Q: What does DFT-PBE give for CoCuAl2 (space group P4/mmm)?
A: The volume is 12 Å³ per atom.

Task: estimate the MACE-MPA-0 (machine-learned potential) result for ordered Hf0.75Ti0.25C (space group Cmmm).
Answer: volume 12 Å³ per atom

Q: What does PBE+D3(BJ) give for ordered W0.75Mo0.25Se0.75Te1.25 (space group Pm)?
A: The volume is 23 Å³ per atom.

Task: estimate the DFT-PBEsol result for Sc2V2NiAu (space group P4/mmm).
Answer: volume 16 Å³ per atom